single Ta_Ti substitution 0.2 Å below the (100) surface of TiN by rev-vdW-DF2 (remark: this method missed its lab check on pure metals) → Ta-for-Ti substitution energy vs. solid tantalum and titanium 1.34 eV
Sb in place of one Sc atom 2.6 Å below the Sc-terminated ScSi(010) surface, axes c < a < b by r2SCAN+rVV10 on rescaled rev-vdW-DF2 geometries (remark: the same calculation in rev-vdW-DF2 missed its lab check on pure metals) → ΔE_sub (Sb from SbH3(g) − 3/2 H2(g), Sc to Sc(s)) 1.96 eV, segregation energy relative to the equivalent site 4.8 Å below the surface (negative if this site is favored) -0.25 eV
Zr substituting for one Ti atom at a depth of 4.2 Å in Al-terminated γ-TiAl(110), indexed on the four-atom unit cell by BEEF-vdW on rescaled rev-vdW-DF2 geometries (remark: the same calculation in rev-vdW-DF2 missed its lab check on pure metals) → Zr-for-Ti substitution energy vs. solid zirconium and titanium 0.11 eV
substitutional Ir at the Si site 3.4 Å below the Si/Ti-terminated TiSi(210) surface, lattice constants b < c < a by rev-vdW-DF2 (remark: this method missed its lab check on pure metals) → Ir-for-Si substitution energy vs. solid iridium and silicon 0.60 eV, segregation energy relative to the equivalent site 5.0 Å below the surface (negative if this site is favored) -0.16 eV